Compound & Symmetry & Method & Remark & Mixing enthalpy with respect to F-43m AlAs and F-43m AlSb [meV per atom] \\
\hline
Al$_{4}$SbAs$_{3}$ & P-43m & LC-ωPBE & doubtful: it includes the strain energy of another functional's geometry & 32.64 \\